Simulation summary

monoclinic lithium yttrium neptunium telluride Li3Y2NpTe6 in C2/m, #12
functional: r2SCAN+rVV10
atomic volume: 28.9 Å3/atom

La2YZnS5 in Cmc21
functional: DFT (r2SCAN)
formation energy per atom: -2.13 eV atom⁻¹

tetragonal intermetallic Pt2Au in I4/mmm, #139
functional: DFT (r2SCAN)
450 nm reflectance: 64 %
550 nm reflectance: 69 %
633 nm reflectance: 73 %
650 nm reflectance: 73 %

orthorhombic intermetallic MnPd8Al2 in Immm, #71
functional: DFT (r2SCAN)
atomic volume: 15.0 Å3/atom

monoclinic Br1 Cl1 Hg1 O2 Pb2 in Cm, #8
functional: DFT (r2SCAN)
dNN(Hg–O): 2.04 Å
dNN(Pb–O): 2.35 Å
dNN(Hg–Cl): 3.08 Å
dNN(Hg–Br): 3.16 Å

Ba2ZrSeS3 in Immm
functional: r2SCAN+rVV10
E(VB) − E(VB−1): 0.03 eV

tetragonal intermetallic La4Ag3Sn in I4/mmm, #139
functional: DFT (r2SCAN)
average Bader charge of La: 1.30 e
average Bader charge of Ag: -1.21 e
average Bader charge of Sn: -1.59 e

hexagonal scandium aluminum carbide ScAl3C3 in P63/mmc, #194
functional: hybrid DFT (HSE06)
computed VBM–CBM gap: 0.74 eV